DFT (r2SCAN) gives cubic LiO₁₂Ta₁₂ (#229) a volume of 12.1 Å^3/atom.